Simulation summary

clean (0001) surface of ruthenium, reaction EtSH → C2H5S* + H* (by C-H scission; EtSH = ethanethiol), 10 Pa gas pressure, 1.01 nm² cell; transition-state theory on r²SCAN+rVV10 (remark: this method missed its lab check on sticking probabilities; a lower path may exist; with estimated vibrations); log10 of the forward prefactor in s⁻¹ at 250 °C, with the adsorbed state as the initial state 12.5; log10(k/s⁻¹) from the adsorbed state at 250 °C 7.9
methylated amorphous SiO2 (a model of SiOCH), with 2.8 Si-CH3 and 1.4 OH per nm², reaction O-[C4H12NSi]* + RuCp2 → O-Ru(C5H5)* + [C4H12NSi]C5H5 (RuCp2 = bis(cyclopentadienyl)ruthenium) at a full inhibitor layer of bis(dimethylamino)dimethylsilane (bound by SiMe2(NMe2)2 + H* → SiC4H12N* + C2H7N; 0.7 per nm²), 1.45 nm² cell, gas at 10 Pa; transition-state theory on r²SCAN+rVV10 (remark: not checked against measurements; a higher saddle may lie on the way; one patch of a glass that a learned potential made; the slab may have a lower form; with estimated vibrations); log10 of the forward prefactor in s⁻¹ at 250 °C, with the adsorbed state as the initial state 12.0; log10(k/s⁻¹) from the adsorbed state at 250 °C -22.1
amorphous Si3N4 with 4.3 NH2 and 4.3 NH per nm², carrying the product of N-H* + Ru(C6H6)(chd) → N-Ru(C6H6)(chd·H)*, reaction Ru(C6H6)(chd·H)* + H2 → RuH(C6H6)* + chd·H2, 10 Pa gas pressure, 1.16 nm² cell; transition-state theory on r²SCAN+rVV10 (remark: not checked against measurements; a lower path may exist; a spin crossing wasn't calculated; its edge-sharing tetrahedra may be unusually reactive; one patch of a glass that a learned potential made; the precursor's own reaction is doubtful; the slab has a lower form; with estimated vibrations); log10 of the forward prefactor in s⁻¹ at 250 °C, with the adsorbed state as the initial state 11.3; log10(k/s⁻¹) from the adsorbed state at 250 °C 7.1
clean (111) surface of copper, reaction Hf(NMe2)4 → Hf(NMe2)3* + NMe2* (Hf(NMe2)4 = tetrakis(dimethylamido)hafnium) at a full inhibitor layer of diethyl sulfide (bound by Et2S → C4H9S* + ½ H2; 2.7 per nm²), less one molecule per cell,, 10 Pa gas pressure, 1.48 nm² cell; transition-state theory on r²SCAN+rVV10 (remark: not checked against measurements; an unconfirmed saddle; the inhibitors move aside, over an unknown barrier; with estimated vibrations); log10 of the forward prefactor in s⁻¹ at 250 °C, with the adsorbed state as the initial state 9.9; log10(k/s⁻¹) from the adsorbed state at 250 °C 2.6
clean (110) surface of tungsten, reaction MoO2(acac)2 → MoO(acac)2* + O* (MoO2(acac)2 = bis(acetylacetonato)dioxomolybdenum), 10 Pa gas pressure, 1.48 nm² cell; transition-state theory on r²SCAN+rVV10 (remark: this method missed its lab check on sticking probabilities; a higher saddle may lie on the way; other bonds change too; the adsorbed molecule has a nearly broken bond; the saddle may be that of another motion; with estimated vibrations); log10 of the forward prefactor in s⁻¹ at 250 °C, with the adsorbed state as the initial state 12.4; log10(k/s⁻¹) from the adsorbed state at 250 °C 11.8
bare TiN(100), reaction HfCp(OMe)3 → C8H13HfO3* + H* (by C-H scission, with the H going to the surface's N; HfCp(OMe)3 = (cyclopentadienyl)trimethoxohafnium), 1.16 nm² cell, gas at 10 Pa; transition-state theory on r²SCAN+rVV10 (remark: this method missed its lab check on sticking probabilities; crowded by its periodic images); log10 of the forward prefactor in s⁻¹ at 250 °C, with the adsorbed state as the initial state 12.1; log10(k/s⁻¹) from the adsorbed state at 250 °C 2.1
amorphous Al2O3 with 7.2 OH/nm², reaction O-H* + AlMe2(OiPr) → O-AlMe(OiPr)* + CH4 (AlMe2(OiPr) = isopropoxodimethylaluminium) at a full inhibitor layer of (dimethylamino)trimethylsilane (bound by SiMe3(NMe2) + H* → SiC3H9* + C2H7N; 2.7 per nm²), 10 Pa gas pressure, 1.11 nm² cell; transition-state theory on r²SCAN+rVV10 (remark: not checked against measurements; one patch of a glass that a learned potential made; the slab has a lower form; with estimated vibrations); log10 of the forward prefactor in s⁻¹ at 250 °C, with the adsorbed state as the initial state 13.1; log10(k/s⁻¹) from the adsorbed state at 250 °C 1.5
amorphous HfO2 with 6.7 OH per nm², reaction O-[C3H9Si]* + Ru(EtCp)2 → O-Ru(EtCp)* + [C3H9Si]EtCp (Ru(EtCp)2 = bis(ethylcyclopentadienyl)ruthenium) at a full inhibitor layer of (dimethylamino)trimethylsilane (bound by SiMe3(NMe2) + H* → SiC3H9* + C2H7N; 2.5 per nm²), 1.19 nm² cell, gas at 10 Pa; transition-state theory on r²SCAN+rVV10 (remark: not checked against measurements; from a constrained structure, not a true saddle; one patch of a glass that a learned potential made; with estimated vibrations); log10 of the forward prefactor in s⁻¹ at 250 °C, with the adsorbed state as the initial state 12.5; log10(k/s⁻¹) from the adsorbed state at 250 °C -35.5